Computed values

According to HSE06 hybrid DFT, a Sn–Cr defect pair (Sn_Si–Cr_i) in Si-I (charge +1, spin 5/2, about C2v symmetry, nucleus: Si with 4 Si at 2.32 to 2.36 Å, 4.83 Å from the atom with the most spin, mean of 2 alike) (remark: the isotropic part lacks core polarization) has a ²⁹Si A-tensor principal component of least magnitude of -3.53 MHz, a ²⁹Si A-tensor principal component of second-largest magnitude of -3.55 MHz and a largest-magnitude principal value of the ²⁹Si hyperfine tensor of -4.31 MHz.
At the PBEsol ΔSCF on HSE06 geometries level, a Si atom (bonded to 3 O at 1.64 to 1.66 Å and 1 Si at 2.51 Å; 1.3 Å from the defect's centre; 3.7 Å into the amorphous SiO2 from the interface) at an O vacancy (charge 0; 4.5 Å into the amorphous SiO2 from the interface) in a stack of SiO2 on Si0.5Ge0.5(001) strained to Si (remark: atoms' shifts narrowly missed their lab check; one small model of the interface; the alloy is an ordered stand-in; a final state kept from drawing electrons into an empty level; the frozen core made Si's shifts 12% too large in test molecules; includes this model's interface dipole) shows a Si 2p binding energy minus its average over interior sites of the Si0.5Ge0.5 without the defect of 3.68 eV, a Si 2p core-level shift in the initial-state approximation, relative to the average for atoms inside the Si0.5Ge0.5 in the absence of the defect of 1.84 eV and a total Si 2p BE shift minus its initial-state part (ref. mean line inside defect-free Si0.5Ge0.5) of 1.84 eV.
At the HISS level, Ga at the Si site near the SiO2-on-Al0.25Ga0.75N polar-face interfaces (interface 2, Al0.25Ga0.75N (000-1) (N face)/amorphous SiO2, d = 5.8 Å into the SiO2, site bonded to 4 O atoms) (remark: one site in one model; includes a wider rearrangement of the stack; involves a charge at which the stack's own anions bond to each other; not converged with the cell's size; the same calculation in HSE06 missed its lab check) shows an effective correlation energy U_eff at charge state +1 of 0.29 eV.
At the r²SCAN+rVV10 level, zinc blende ZnO with Na on 25% of the cation sites and In on 25% of the cation sites (stress-free, one quasi-random Zn24Na12In12O48 cell) (remark: not checked against measurements; a structure has almost no gap, so the k-mesh may be too coarse) shows a ΔE relative to wurtzite of 55.3 meV per formula unit.
At the transition-state theory with Eckart tunneling on ωB97M-V//ωB97X-D3(BJ) level, the gas-phase formation of Ga(CH3)2Cl and Si(CH3)4 from Ga(CH3)3 and SiCl(CH3)3 via ligand exchange (remark: not checked against measurements) shows a log10 k at 100 °C (high-pressure limit, k in cm³ molecule⁻¹ s⁻¹) of -33.6, a log10 k at 200 °C (high-pressure limit, k in cm³ molecule⁻¹ s⁻¹) of -29.7, a log10 k at 300 °C (high-pressure limit, k in cm³ molecule⁻¹ s⁻¹) of -27.1 and a log10 k at 400 °C (high-pressure limit, k in cm³ molecule⁻¹ s⁻¹) of -25.3.
According to HSE06 on r²SCAN geometries, V_Cd at the Cd core of the 30° Shockley partial dislocation in CdTe in F-43m, #216 (Burgers vector 1/6⟨112⟩, line along ⟨110⟩, glide plane (111), core structure: glide set, unreconstructed, one defect per 18.5 Å of line) (remark: not checked against measurements) has an equilibrium charge state q at the dislocation core for E_F = E_VBM + E_g/2 of -2 e, an equilibrium charge state q in the bulk for E_F = E_VBM + E_g/2 of -2 e and a charge transition level ε(0/-2) in the bulk, relative to the VBM of 0.54 eV.
According to LAK on r²SCAN geometries, an O atom (bonded to 1 In and 2 Ga; 3.05 Å from the defect) at an O vacancy (charge +2; the missing O was bonded to 1 In and 2 Ga; nearest metals Ga at 2.0 Å, In at 2.0 Å, Ga at 3.0 Å, Ga at 3.1 Å and Ga at 3.5 Å) in amorphous In-Ga-Zn oxide (In:Ga:Zn = 2:3:1) (remark: such values missed their lab check; a learned potential made the glass) has a C_Q (e²qQ/h) of ¹⁷O of 4.85 MHz.
According to LAK on r²SCAN geometries, an O atom (bonded to 1 Ga and 2 Zn; 3.44 Å from the defect) at an O vacancy holding one H (charge -1; as H on metal; the missing O was bonded to 1 Ga and 3 Zn; nearest metals Zn at 1.3 Å, Ga at 1.7 Å, Zn at 2.0 Å, Zn at 2.1 Å and Zn at 3.2 Å) in amorphous Ga-Zn oxide (Ga:Zn = 1:2) (remark: such values missed their lab check; a learned potential made the glass; it may ionize in a larger cell; metals trap two of the electrons, and in HSE06 such forms are almost never as stable as charge +1) has a C_Q (e²qQ/h) of ¹⁷O of 3.97 MHz.
According to HSE06 hybrid DFT, O-site F in amorphous Ga-Zn mixed oxide ([Ga]:[Zn] = 5:1) (O site, originally CN = 3 with r(O–Ga) = 1.79, 1.88, 1.91 Å) (remark: a learned potential made the glass; not checked against measurements; one site in one model; one of its charges may have a lower form; it settled at another place or with other bonds) has a transition level (−1/+1) below E_c of 0.42 eV.
At the PBEsol on r²SCAN geometries level, Ga on Ru's site in amorphous Ru80P20 (mean over sites) (remark: not checked against measurements; a learned potential made the glass) shows a substitution energy relative to bulk Ga and bulk Ru of -0.65 eV.
According to r²SCAN+rVV10, a C atom (in C10H8Mg; bonded to 2 C and Mg, and to 3 Ta of the surface; one of 2 alike) of reacted MgCp2 (split into C10H8Mg (on Ta) and 2 × H (on Ta)) on bare (110)-oriented tantalum surface (adsorption density 0.81 nm⁻²) (remark: other products may be lower) has a lower end of the C–C bond-length range of 1.45 Å, a maximum C–C bond length of 1.47 Å, a carbon–magnesium bond length of 2.48 Å, a closest C–Ta contact distance to the surface of 2.26 Å, a longest C–Ta bond length to the surface of 2.52 Å and a height h above the top non-H atom of the adsorbate-free slab of 1.6 Å.
At the r²SCAN on HSE06 geometries level, a vanadium dopant on a B site in c-BN (charge +1, spin 1/2, about D2d symmetry, nucleus: B with 4 N at 1.54 to 1.57 Å, 2.62 Å from the atom with the most spin, mean of 4 alike) (remark: in a test radical the isotropic part was over 25% off the all-electron value) shows an isotropic hyperfine parameter a for ¹¹B of 0.10 MHz and a dipolar hyperfine coupling T of ¹¹B (A∥ = a_iso + 2T) of 1.24 MHz.